Relaxed structures from a DFT study of Zn on Si's site at the 30° Shockley partial in Si (Fd-3m)

They can include metastable forms and reference structures, such as a clean host or a free molecule. Learned potentials proposed many of the starting structures, and made any amorphous part.

The defect in the dipole's cell (Si575Zn), relaxed in r2SCAN:
576
Lattice="20.5541 -18.8822 0.9265 19.5229 18.8822 -0.7957 0 0 15.3992" pbc="T T T"
Si 12.004 9.029 -0.318
Si 27.558 9.826 -0.266
Si 16.5 5.886 -0.153
Si 25.38 6.67 -0.177
Si 25.356 9.02 -0.186
Si 14.241 9.808 -0.203
Si 14.262 12.176 -0.182
Si 16.55 3.529 -0.086
Si 23.226 3.528 -0.073
Si 23.171 5.881 -0.127
Si 18.725 6.665 -0.125
Si 18.707 9.023 -0.141
Si 20.929 9.806 -0.137
Si 20.939 12.165 -0.109
Si 16.503 12.953 -0.118
Si 23.157 12.952 -0.136
Si 23.193 15.31 -0.069
Si 21.019 2.737 -0.048
Si 16.561 15.313 -0.043
Si 18.802 16.108 -0.02
Si 12.378 -0.412 0.14
Si 18.915 -0.401 0.082
Si 14.551 0.386 0.068
Si 21.12 0.382 0.061
Si 12.422 -2.779 0.267
Si 25.76 -2.749 0.254
Si 28.093 -6.66 0.405
Si 10.288 -6.034 0.436
Si 10.282 -3.726 0.436
Si 30.332 -3.444 0.445
Si 30.327 -5.836 0.505
Si 8.046 -6.724 0.553
Si 5.877 -2.771 0.667
Si 32.601 -2.716 0.829
Si 5.953 -0.389 0.845
Si 3.787 0.411 0.935
Si 39.551 -0.405 1.065
Si 37.36 0.399 1.119
Si 4.064 2.764 1.158
Si 6.331 3.534 1.24
Si 32.822 -0.376 1.283
Si 6.376 5.899 1.321
Si 33.115 3.609 1.434
Si 33.133 5.947 1.482
Si 8.627 6.65 1.518
Si 28.698 6.718 1.608
Si 28.681 9.056 1.628
Si 10.886 9.841 1.576
Si 9.185 -0.622 1.715
Si 10.949 2.695 1.68
Si 30.906 2.874 1.652
Si 13.136 5.879 1.68
Si 26.503 5.895 1.736
Si 15.36 9.029 1.736
Si 24.25 9.8 1.748
Si 13.173 3.515 1.761
Si 26.548 3.542 1.787
Si 19.842 5.879 1.809
Si 15.368 6.666 1.757
Si 22.058 6.663 1.799
Si 22.035 9.017 1.785
Si 17.591 9.808 1.782
Si 17.608 12.169 1.81
Si 24.253 12.151 1.772
Si 19.836 12.954 1.826
Si 28.832 -0.379 1.943
Si 24.48 0.388 1.939
Si 17.679 2.742 1.862
Si 24.35 2.742 1.851
Si 19.897 3.523 1.867
Si 19.888 15.313 1.899
Si 22.112 16.112 1.879
Si 15.597 -0.404 2.042
Si 22.275 -0.405 1.976
Si 11.246 0.369 2.037
Si 17.802 0.388 2.004
Si 17.964 -16.114 2.097
Si 20.189 -15.316 2.077
Si 20.18 -3.54 2.115
Si 15.727 -2.758 2.131
Si 22.397 -2.758 2.121
Si 20.24 -12.958 2.154
Si 15.822 -12.157 2.207
Si 22.471 -12.176 2.165
Si 15.822 -9.808 2.234
Si 22.485 -9.815 2.185
Si 18.042 -9.032 2.202
Si 24.722 -9.042 2.248
Si 18.019 -6.677 2.186
Si 24.711 -6.68 2.227
Si 13.572 -5.907 2.246
Si 20.238 -5.895 2.18
Si 13.527 -3.554 2.193
Si 26.906 -3.529 2.22
Si 11.379 -9.066 2.346
Si 26.943 -5.892 2.303
Si 9.169 -2.882 2.327
Si 29.129 -2.705 2.3
Si 30.892 0.614 2.262
Si 29.214 -9.85 2.4
Si 11.375 -6.727 2.372
Si 31.455 -6.659 2.462
Si 6.941 -5.954 2.498
Si 6.96 -3.615 2.544
Si 33.703 -5.906 2.66
Si 33.747 -3.541 2.736
Si 7.255 0.37 2.695
Si 36.014 -2.773 2.815
Si 2.716 -0.4 2.856
Si 0.524 0.404 2.91
Si 36.29 -0.418 3.038
Si 34.125 0.382 3.132
Si 7.475 2.711 3.15
Si 34.198 2.763 3.31
Si 32.024 6.715 3.425
Si 9.746 3.436 3.535
Si 29.79 3.716 3.543
Si 9.752 5.827 3.478
Si 29.784 6.024 3.543
Si 11.995 9.031 3.533
Si 11.988 6.649 3.578
Si 14.233 9.813 3.649
Si 27.579 9.81 3.584
Si 14.317 2.734 3.728
Si 27.653 2.767 3.713
Si 16.494 5.882 3.699
Si 23.181 5.88 3.721
Si 18.72 6.662 3.726
Si 25.392 6.673 3.669
Si 18.706 9.022 3.709
Si 25.365 9.024 3.662
Si 20.929 9.807 3.713
Si 14.254 12.183 3.674
Si 20.945 12.166 3.74
Si 16.496 12.955 3.738
Si 23.166 12.953 3.713
Si 27.698 0.399 3.839
Si 21.026 2.738 3.8
Si 16.543 3.523 3.766
Si 23.235 3.525 3.774
Si 16.548 15.315 3.817
Si 23.214 15.313 3.777
Si 18.787 16.11 3.837
Si 18.957 -0.399 3.92
Si 25.527 -0.403 3.912
Si 14.44 0.384 3.949
Si 21.162 0.383 3.899
Si 21.274 -16.109 3.999
Si 16.881 -15.313 4.045
Si 23.518 -15.319 4.013
Si 19.06 -2.756 4.031
Si 12.226 -0.43 4.047
Si 16.918 -12.956 4.116
Si 23.572 -12.961 4.097
Si 19.138 -12.168 4.088
Si 19.153 -9.81 4.128
Si 21.39 -9.053 4.106
Si 21.354 -6.691 4.11
Si 16.911 -5.901 4.117
Si 23.578 -5.905 4.139
Si 16.851 -3.546 4.055
Si 23.529 -3.548 4.066
Si 12.416 -2.776 4.124
Si 25.748 -2.75 4.107
Si 25.815 -12.181 4.161
Si 12.496 -9.835 4.241
Si 25.862 -9.812 4.181
Si 14.698 -9.033 4.161
Si 14.696 -6.683 4.159
Si 28.098 -9.04 4.294
Si 28.098 -6.66 4.253
Si 10.245 -5.915 4.293
Si 30.334 -5.841 4.349
Si 10.224 -3.554 4.299
Si 30.347 -3.454 4.287
Si 8.045 -6.724 4.406
Si 5.917 -2.787 4.51
Si 6.13 -0.424 4.633
Si 32.63 -2.736 4.657
Si 3.922 0.402 4.742
Si 30.936 0.61 4.718
Si 32.985 -0.408 5.028
Si 39.492 -0.403 4.956
Si 37.298 0.399 5.021
Si 4.08 2.769 5.002
Si 6.344 3.528 5.075
Si 6.381 5.897 5.162
Si 33.131 3.611 5.255
Si 33.137 5.948 5.325
Si 30.931 2.862 5.373
Si 8.629 6.649 5.364
Si 10.876 9.842 5.431
Si 10.921 2.681 5.545
Si 13.126 5.869 5.533
Si 28.695 6.72 5.507
Si 28.684 9.058 5.505
Si 13.158 3.501 5.615
Si 26.542 3.543 5.638
Si 26.498 5.897 5.593
Si 15.361 6.659 5.608
Si 22.061 6.661 5.644
Si 15.356 9.023 5.584
Si 22.036 9.015 5.633
Si 17.589 9.804 5.631
Si 24.251 9.797 5.597
Si 24.249 12.147 5.626
Si 28.989 -0.36 5.692
Si 17.684 2.741 5.708
Si 24.344 2.741 5.709
Si 19.9 3.522 5.714
Si 19.844 5.879 5.656
Si 17.611 12.165 5.657
Si 19.84 12.953 5.672
Si 19.895 15.313 5.741
Si 22.121 16.114 5.719
Si 15.631 -0.405 5.847
Si 17.829 0.386 5.825
Si 24.445 0.385 5.833
Si 20.179 -15.302 5.934
Si 22.248 -0.41 5.855
Si 17.954 -16.112 5.958
Si 20.238 -12.939 6.016
Si 22.466 -12.138 6.005
Si 22.485 -9.775 6.038
Si 18.025 -6.692 6.043
Si 20.251 -5.921 6.047
Si 13.535 -3.559 6.042
Si 20.179 -3.551 5.966
Si 15.734 -2.759 5.972
Si 22.395 -2.768 5.975
Si 11.09 0.35 5.987
Si 15.821 -12.155 6.052
Si 15.81 -9.805 6.07
Si 18.025 -9.05 6.061
Si 24.716 -9.046 6.077
Si 24.723 -6.679 6.074
Si 13.579 -5.912 6.088
Si 26.952 -5.882 6.148
Si 26.924 -3.514 6.064
Si 29.158 -2.692 6.135
Si 11.385 -9.069 6.175
Si 11.379 -6.732 6.173
Si 29.203 -9.849 6.253
Si 31.448 -6.657 6.317
Si 9.143 -2.872 6.304
Si 6.935 -5.957 6.352
Si 6.942 -3.618 6.422
Si 33.693 -5.899 6.519
Si 33.732 -3.53 6.603
Si 7.091 0.4 6.647
Si 35.993 -2.763 6.675
Si 2.777 -0.397 6.652
Si 0.583 0.41 6.719
Si 36.152 -0.398 6.934
Si 9.141 -0.619 6.958
Si 33.94 0.414 7.044
Si 7.446 2.73 7.019
Si 34.15 2.773 7.167
Si 9.744 5.833 7.331
Si 32.03 6.715 7.273
Si 9.731 3.445 7.392
Si 29.852 3.543 7.38
Si 29.83 5.905 7.387
Si 11.983 6.65 7.428
Si 11.994 9.03 7.381
Si 27.564 9.824 7.434
Si 16.499 5.886 7.547
Si 25.381 6.668 7.523
Si 25.36 9.019 7.513
Si 14.234 9.809 7.496
Si 14.26 12.177 7.518
Si 27.854 0.418 7.632
Si 14.33 2.734 7.574
Si 27.66 2.764 7.556
Si 16.55 3.528 7.614
Si 23.226 3.524 7.627
Si 23.171 5.879 7.573
Si 18.725 6.664 7.575
Si 18.707 9.023 7.559
Si 20.929 9.805 7.563
Si 20.939 12.164 7.591
Si 16.501 12.953 7.581
Si 23.157 12.952 7.564
Si 23.192 15.31 7.63
Si 25.64 -0.395 7.731
Si 21.018 2.734 7.652
Si 16.56 15.314 7.656
Si 18.8 16.111 7.678
Si 21.288 -16.1 7.839
Si 12.379 -0.413 7.84
Si 18.916 -0.409 7.781
Si 14.552 0.387 7.768
Si 21.121 0.375 7.761
Si 16.847 -15.326 7.899
Si 23.523 -15.297 7.856
Si 23.568 -12.927 7.937
Si 19.1 -12.158 7.935
Si 16.841 -3.547 7.907
Si 23.545 -3.536 7.915
Si 19.054 -2.768 7.881
Si 16.899 -12.973 7.965
Si 25.818 -12.18 8.005
Si 19.14 -9.807 7.972
Si 25.832 -9.811 8.031
Zn 21.362 -9.094 7.971
Si 14.708 -9.039 8.017
Si 14.686 -6.688 8.011
Si 21.389 -6.671 7.97
Si 16.902 -5.902 7.961
Si 23.594 -5.9 7.988
Si 12.423 -2.78 7.966
Si 25.769 -2.746 7.954
Si 12.492 -9.82 8.096
Si 28.076 -9.042 8.149
Si 28.09 -6.66 8.104
Si 10.289 -6.035 8.135
Si 10.283 -3.727 8.135
Si 30.331 -3.446 8.144
Si 30.325 -5.837 8.204
Si 8.047 -6.725 8.253
Si 5.876 -2.768 8.367
Si 32.6 -2.719 8.529
Si 5.95 -0.385 8.544
Si 3.786 0.422 8.635
Si 39.551 -0.401 8.764
Si 37.36 0.403 8.819
Si 4.06 2.779 8.856
Si 6.33 3.539 8.94
Si 32.82 -0.379 8.984
Si 6.374 5.904 9.017
Si 33.112 3.607 9.133
Si 33.131 5.946 9.182
Si 8.625 6.652 9.218
Si 28.699 6.716 9.308
Si 28.685 9.055 9.33
Si 10.877 9.841 9.278
Si 9.185 -0.623 9.414
Si 10.948 2.695 9.379
Si 30.904 2.873 9.353
Si 13.135 5.879 9.379
Si 26.503 5.894 9.436
Si 15.358 9.029 9.434
Si 24.252 9.799 9.447
Si 13.173 3.516 9.461
Si 26.548 3.539 9.487
Si 19.842 5.877 9.508
Si 15.367 6.666 9.457
Si 22.059 6.661 9.498
Si 22.037 9.016 9.484
Si 17.59 9.808 9.48
Si 24.253 12.15 9.471
Si 17.607 12.17 9.509
Si 19.836 12.955 9.524
Si 28.832 -0.379 9.643
Si 24.48 0.383 9.639
Si 17.679 2.739 9.56
Si 24.349 2.739 9.551
Si 19.897 3.52 9.566
Si 19.887 15.315 9.597
Si 22.111 16.113 9.577
Si 15.596 -0.405 9.742
Si 22.274 -0.411 9.677
Si 11.246 0.368 9.736
Si 17.803 0.383 9.703
Si 17.964 -16.108 9.795
Si 20.187 -15.298 9.774
Si 20.239 -12.932 9.842
Si 20.181 -3.548 9.818
Si 15.728 -2.759 9.829
Si 22.4 -2.77 9.82
Si 15.817 -12.157 9.904
Si 22.463 -12.125 9.862
Si 15.805 -9.807 9.947
Si 22.497 -9.752 9.924
Si 18.019 -9.051 9.881
Si 18.022 -6.692 9.881
Si 24.722 -6.682 9.929
Si 13.573 -5.91 9.943
Si 20.248 -5.917 9.869
Si 13.527 -3.556 9.893
Si 26.909 -3.528 9.922
Si 11.385 -9.067 10.049
Si 24.728 -9.048 9.972
Si 26.947 -5.891 10.006
Si 9.169 -2.882 10.026
Si 29.131 -2.704 10.001
Si 30.891 0.614 9.964
Si 29.201 -9.848 10.102
Si 11.375 -6.729 10.071
Si 31.453 -6.658 10.162
Si 6.941 -5.954 10.197
Si 6.96 -3.614 10.242
Si 33.701 -5.906 10.36
Si 33.746 -3.541 10.437
Si 7.256 0.37 10.393
Si 36.013 -2.772 10.514
Si 2.715 -0.398 10.553
Si 0.524 0.408 10.608
Si 36.29 -0.417 10.737
Si 34.124 0.383 10.831
Si 7.476 2.711 10.847
Si 34.198 2.764 11.009
Si 32.024 6.715 11.126
Si 9.747 3.436 11.235
Si 29.79 3.715 11.244
Si 9.752 5.827 11.176
Si 29.784 6.024 11.245
Si 11.995 9.031 11.231
Si 11.988 6.649 11.277
Si 14.233 9.813 11.348
Si 27.579 9.81 11.283
Si 14.316 2.734 11.427
Si 27.652 2.766 11.415
Si 16.494 5.881 11.397
Si 23.181 5.88 11.421
Si 18.72 6.662 11.425
Si 25.392 6.672 11.369
Si 18.706 9.022 11.407
Si 25.366 9.024 11.362
Si 20.929 9.807 11.411
Si 14.254 12.183 11.373
Si 20.944 12.167 11.438
Si 16.496 12.955 11.437
Si 23.166 12.953 11.41
Si 27.697 0.399 11.54
Si 21.026 2.736 11.499
Si 16.543 3.521 11.465
Si 23.234 3.523 11.474
Si 16.548 15.316 11.515
Si 23.215 15.313 11.474
Si 18.787 16.11 11.535
Si 18.957 -0.401 11.618
Si 25.526 -0.403 11.614
Si 14.439 0.383 11.649
Si 21.162 0.38 11.599
Si 21.273 -16.103 11.692
Si 16.881 -15.311 11.744
Si 23.513 -15.308 11.712
Si 19.057 -2.758 11.73
Si 12.225 -0.43 11.746
Si 16.917 -12.954 11.811
Si 23.569 -12.943 11.786
Si 19.136 -12.164 11.783
Si 19.149 -9.806 11.808
Si 21.386 -9.047 11.843
Si 21.354 -6.686 11.815
Si 16.908 -5.901 11.803
Si 23.58 -5.907 11.835
Si 16.848 -3.547 11.755
Si 23.529 -3.549 11.77
Si 12.416 -2.776 11.823
Si 25.748 -2.75 11.808
Si 25.817 -12.178 11.86
Si 25.868 -9.81 11.894
Si 14.695 -9.033 11.873
Si 14.694 -6.683 11.858
Si 12.495 -9.835 11.953
Si 28.103 -9.039 12.011
Si 28.101 -6.659 11.955
Si 10.245 -5.915 11.992
Si 10.224 -3.554 11.998
Si 30.348 -3.452 11.988
Si 8.045 -6.725 12.105
Si 30.336 -5.84 12.051
Si 5.917 -2.787 12.208
Si 6.131 -0.424 12.331
Si 32.631 -2.734 12.359
Si 3.923 0.399 12.438
Si 30.936 0.611 12.42
Si 32.987 -0.404 12.73
Si 39.492 -0.403 12.653
Si 37.297 0.399 12.722
Si 4.082 2.765 12.697
Si 6.345 3.525 12.773
Si 6.385 5.894 12.859
Si 33.133 3.613 12.954
Si 33.139 5.95 13.026
Si 30.932 2.863 13.074
Si 8.633 6.648 13.064
Si 10.886 9.843 13.133
Si 10.921 2.681 13.243
Si 13.127 5.868 13.232
Si 28.694 6.721 13.208
Si 28.68 9.058 13.208
Si 13.158 3.5 13.315
Si 26.541 3.545 13.339
Si 26.498 5.898 13.294
Si 15.361 6.658 13.307
Si 22.06 6.662 13.344
Si 15.359 9.022 13.281
Si 22.035 9.016 13.332
Si 17.591 9.803 13.329
Si 24.249 9.798 13.296
Si 24.248 12.148 13.325
Si 28.988 -0.36 13.393
Si 17.684 2.741 13.407
Si 24.344 2.742 13.41
Si 19.9 3.523 13.413
Si 19.844 5.879 13.355
Si 17.612 12.165 13.356
Si 19.84 12.953 13.371
Si 19.895 15.313 13.44
Si 22.122 16.11 13.417
Si 15.631 -0.405 13.546
Si 17.828 0.387 13.524
Si 24.445 0.388 13.534
Si 20.18 -15.313 13.633
Si 22.249 -0.407 13.556
Si 17.953 -16.113 13.655
Si 20.234 -12.954 13.703
Si 22.465 -12.168 13.718
Si 18.041 -9.03 13.741
Si 18.016 -6.676 13.736
Si 20.234 -5.895 13.728
Si 13.533 -3.558 13.742
Si 20.176 -3.54 13.669
Si 15.731 -2.759 13.671
Si 22.393 -2.76 13.673
Si 11.09 0.349 13.686
Si 15.826 -12.154 13.75
Si 15.822 -9.804 13.782
Si 22.486 -9.808 13.768
Si 24.725 -9.036 13.8
Si 24.719 -6.672 13.776
Si 13.577 -5.911 13.787
Si 26.954 -5.881 13.85
Si 26.921 -3.514 13.766
Si 29.157 -2.691 13.836
Si 11.378 -9.068 13.879
Si 11.378 -6.731 13.873
Si 29.216 -9.851 13.957
Si 31.451 -6.656 14.018
Si 9.143 -2.872 14.004
Si 6.935 -5.957 14.051
Si 6.942 -3.619 14.121
Si 33.695 -5.898 14.22
Si 33.733 -3.53 14.303
Si 7.091 0.398 14.347
Si 35.994 -2.764 14.375
Si 2.778 -0.401 14.35
Si 0.584 0.402 14.419
Si 36.153 -0.4 14.634
Si 9.141 -0.619 14.658
Si 33.945 0.421 14.744
Si 7.447 2.728 14.719
Si 34.158 2.783 14.867
Si 9.746 5.831 15.031
Si 32.029 6.716 14.973
Si 9.732 3.443 15.091
Si 29.851 3.544 15.079
Si 29.83 5.905 15.087
Si 11.986 6.649 15.128
Si 27.851 0.417 15.333
Si 14.33 2.734 15.273
Si 27.661 2.764 15.256
Si 25.638 -0.399 15.431
Si 21.288 -16.112 15.538
Si 16.86 -15.316 15.599
Si 23.528 -15.321 15.556
Si 23.581 -12.962 15.637
Si 19.132 -12.172 15.638
Si 16.841 -3.542 15.607
Si 23.534 -3.539 15.615
Si 19.049 -2.755 15.581
Si 16.909 -12.957 15.665
Si 25.824 -12.19 15.705
Si 19.145 -9.814 15.668
Si 25.85 -9.819 15.734
Si 14.707 -9.035 15.718
Si 21.372 -9.034 15.673
Si 14.684 -6.685 15.711
Si 21.356 -6.676 15.66
Si 16.896 -5.897 15.661
Si 23.584 -5.897 15.685
Si 12.492 -9.82 15.796
Si 28.09 -9.041 15.85
